Computed values

Task: estimate the rev-vdW-DF2 result for oxygen transfer to the surface (MoOCl4* → MoCl4* + O*) on tetragonal MoSi2(112) with Si termination and an initial O adatom density of 12.1 nm⁻² (1.24 nm² of surface per periodic cell) (remark: the layer has a lower arrangement that the search missed; the barrier may be too high, as the path starts above the reactants' lowest state; the surface itself rearranges; may include a further rebuilding of the surface).
Answer: Mo-O distance in the transition state (breaking bond) 4.58 Å, magnitude of the transition state's imaginary frequency (rigid slab) 188 cm-1, net Bader charge on the adsorbate in the transition state -1.33 e and zero-point correction to the forward barrier -0.03 eV

Task: estimate the rev-vdW-DF2 result for the reaction MoO(acac)2(OH)* → MoO(acac)2* + OH* on Mo(321) (acac: acetylacetonate).
Answer: Mo-O distance in the transition state (breaking bond) 2.73 Å, magnitude of the transition state's imaginary frequency (rigid slab) 142 cm-1, net Bader charge on the adsorbate in the transition state -3.28 e and zero-point correction to the forward barrier 0.03 eV